DFT results

Within harmonic transition-state theory on optB88-vdW//rev-vdW-DF2, the reaction SiBrI3* → SiI3* + Br* on Si-terminated HfSi(210) (axes b < c < a) (remark: the same calculation in rev-vdW-DF2 missed its lab check on barriers; an adsorbate has partly split; it probably has a faster way to split; a reactant or product has no intact minimum) is found to have a log10 kb (s⁻¹ per site, unit coverages) at 300 °C of 6.5. Within harmonic transition-state theory on RPBE//rev-vdW-DF2, the splitting of surface-bound Si2H6 into 2 surface-bound SiH3 fragments on molybdenum(321) with a pre-existing fluorine coverage of 10.8 atoms per nm² (cell cross-section 1.11 nm^2) (remark: the layer rearranges into a higher form than its reference, and a lower one may exist; the barrier may be too low, as DFT didn't follow the whole path) is found to have a log10 kb (s⁻¹ per site, unit coverages) at 300 °C of 2.6 and a log10 of the reactive sticking coefficient at 300 °C, neglecting site blocking by the layer of -15.4. Within harmonic transition-state theory on r²SCAN+rVV10//rev-vdW-DF2, Ni(PF3)4(a) → Ni(PF3)3(a) + PF3(a) at the Al-terminated Ni2Al3(10-11) surface (remark: the same calculation in rev-vdW-DF2 missed its lab check on barriers; an adsorbate has partly split; only an estimate, as no saddle converged) is found to have a log10 kb (s⁻¹ per site, unit coverages) at 300 °C of -15.6. SiI2(a) → SiI(a) + I(a) on CoSi2(110)-Co/Si was studied in harmonic transition-state theory on RPBE//rev-vdW-DF2, where its log10 kb (s⁻¹ per site, unit coverages) at 300 °C equals 4.5 and its log₁₀ of the surface reaction probability per collision from the gas phase at 300 °C equals 0.0. the reaction Al(CH3CH(CH2)CH3)3Cl* + Cu* → Al(CH3CH(CH2)CH3)2Cl* + Cu(CH3CH(CH2)CH3)* on Al/Cu-terminated θ-CuAl2(101) was studied in harmonic transition-state theory on RPBE//rev-vdW-DF2 (remark: a bond is so stretched that an adsorbate may be little more than its pieces; only an estimate, as no saddle converged), where its log10 kb (s⁻¹ per site, unit coverages) at 300 °C equals 5.2. the reaction H2O* → OH* + H* on Ru(10-15) precovered with 5.9 C2H5 per nm² (1.35 nm² cell) was studied in harmonic transition-state theory on r²SCAN+rVV10//rev-vdW-DF2 (remark: the same calculation in rev-vdW-DF2 missed its lab check on clean surfaces' barriers; the layer rearranges into a lower form than its reference; the layer has a lower arrangement that the search missed; the search may have missed a lower arrangement of the layer), where its log10 kb (s⁻¹ per site, unit coverages) at 300 °C equals 2.7. Within harmonic transition-state theory on optB88-vdW//rev-vdW-DF2, the splitting of surface-bound Si3H8 into adsorbed SiH3SiH2SiH2 and one hydrogen adatom on the silicon-terminated (110) face of Mo3Si precovered with 7.4 bromine atoms per square nanometer (cell cross-section 1.35 nm^2) (remark: the same calculation in rev-vdW-DF2 missed its lab check on clean surfaces' barriers; the layer rearranges into a higher form than its reference, and a lower one may exist; only an estimate, as no saddle converged) is found to have a log10 kb (s⁻¹ per site, unit coverages) at 300 °C of 4.7 and a log10 of the reactive sticking coefficient at 300 °C, neglecting site blocking by the layer of -12.8. Al(CH3)3Cl(a) → Al(CH3)2Cl(a) + CH3(a) at the Al-terminated NiAl(100) surface was studied in harmonic transition-state theory on optB88-vdW//rev-vdW-DF2 (remark: the same calculation in rev-vdW-DF2 missed its lab check on barriers), where its log10 kb (s⁻¹ per site, unit coverages) at 300 °C equals 2.1.